DFT results

With MACE-MPA-0 (machine-learned potential), we obtain for neutral Au<sub>Ag</sub> (site 3 of 7) in In<sub>2</sub>Ag<sub>7</sub>Au<sub>3</sub> [P3m1] (48-atom cell, μ<sub>i</sub> = μ<sub>i</sub>(pure element)) a ΔE<sub>f</sub> of -0.16 eV. Calculations on In<sub>Hg</sub> in HgCuF<sub>5</sub> [P-1] (1 out of 4) with r²SCAN yield a net spin magnetization integrated over the cell of 1 μ_B and a largest local spin magnetic moment μ<sub>spin</sub> of 1.095 μ_B. Calculations on La<sub>Sc</sub> (site 3 of 4) in Sc<sub>4</sub>Y<sub>2</sub>O<sub>9</sub> [Cm] (1 out of 8) with DFT-LDA yield a theoretical widest band gap in the vicinity of the Fermi level of 3.609 eV and a theoretical HOMO-LUMO energy gap ΔE<sub>HL</sub> of 3.609 eV. With GGA-PBEsol, we obtain for Cu<sub>3</sub>Ni<sub>2</sub>Co<sub>2</sub>(0001) surface [R-3m] (14.3 Å thick film) a work function φ of 5.00 eV. Calculations on ZrCu<sub>2</sub>F<sub>8</sub> [I422] with GGA-PBEsol (remark: without LO-TO splitting) yield a top zone-centre optical mode of 578 cm-1. Calculations on a neutral Pt vacancy (next to 10 Pt and 2 Rh) in Rh2Pt7 [P-31m] (27-atom cell) with OFR2 yield a mean density of states in a window of roughly ±0.4 eV centred on E<sub>F</sub> of 1.511 states/eV per atom. With r²SCAN, we obtain for neutral Ga<sub>Pd</sub> in GaPdMg [P-6m2] (simulation box of 36 atoms) a mean density of states in a window of roughly ±0.4 eV centred on E<sub>F</sub> of 0.312 states/eV per atom. Calculations on the (100) surface of Sc2Au2Zn3 [C2/m] (13.2 Å film) with r²SCAN+rVV10 yield a work function φ of 3.81 eV. With WC, we obtain for Sn<sub>Pt</sub> in A15 PtMo<sub>3</sub> (1 out of 8) a mean density of states in a window of roughly ±0.4 eV centred on E<sub>F</sub> of 0.942 states/eV per atom. With r²SCAN, we obtain for Co<sub>4</sub>Ir<sub>3</sub> [R-3m] a net magnetization of 1.24 Bohr magnetons per atom. With HSE, we obtain for the (010) surface of MnRh6Al5 [Cmmm] (18.9 Å film) a theoretical energy gap of 0.00 eV. With GAM, we obtain for Al<sub>5</sub>NiRu<sub>5</sub>Nb [I-4m2] a mean density of states in a window of roughly ±0.4 eV centred on E<sub>F</sub> of 0.502 states/eV per atom. With PBEsol+DMFT, we obtain for Ti<sub>2</sub>MgC(11-20) surface [R3m] (4.6 Å thick film) a long-time d-shell moment in the paramagnet (maximum over sites) of 0.251 μ_B, a maximum instantaneous local moment of a d shell of 1.632 μ_B and a ratio of the quasiparticle effective mass to the band mass of 1.177. Calculations on Al<sub>4</sub>ZnIr<sub>5</sub> [P4/mmm] with PET-OMat-S (machine-learned potential) yield a mean atomic volume of 13.7 Å^3/atom. With r²SCAN, we obtain for the (010) surface of PdZn5 [Cmmm] (11.5 Å film) a specific surface energy of 1.22 J/m2. Calculations on InRuMg<sub>2</sub>(0001) surface [P6<sub>3</sub>/mmc] (12.5 Å thick film) with rMS-RPBEl yield a theoretical energy gap of 0.00 eV. Calculations on NbHf<sub>2</sub>CN<sub>2</sub>(100) surface [I4mm] (9.5 Å thick film) with r²SCAN+SOC yield a work function φ of 3.33 eV. Calculations on the (101) surface of Hg2SiTe4 [I-42m] (5.6 Å film) with HSE yield a mean nearest-neighbour distance of 2.563 Å, a distance between the top and bottom atomic planes of the slab of 4.069 Å and a minimum nearest-neighbour distance of 2.483 Å. With r²SCAN+SOC, we obtain for Au<sub>Nb</sub> in D022 niobium trialuminide [I4/mmm] (1 out of 9) an energy of substitution of 2.44 eV. Calculations on the (10-11) surface plane of potassium calcium bromide (KCaBr<sub>3</sub>) [R-3] (12.5 Å thick film) with TM yield a theoretical minimum direct band gap of 4.211 eV. Calculations on V4W5 [C2/m] with HSE12s yield a mean density of states in a window of roughly ±0.2 eV centred on E<sub>F</sub> of 0.616 states/eV per atom. With HSEsol, we obtain for CuSr<sub>2</sub>(101) surface [I4/mcm] (7.7 Å thick film) a mean density of states in a window of roughly ±0.2 eV centred on E<sub>F</sub> of 0.589 states/eV per atom. Calculations on GaRh<sub>18</sub>La<sub>3</sub>Si<sub>11</sub> [C2] with rev-vdW-DF2 yield a mean density of states in a window of roughly ±0.4 eV centred on E<sub>F</sub> of 0.376 states/eV per atom. Calculations on LaCu6In6 [C2/m] with r²SCAN yield a mean density of states in a window of roughly ±0.4 eV centred on E<sub>F</sub> of 0.257 states/eV per atom.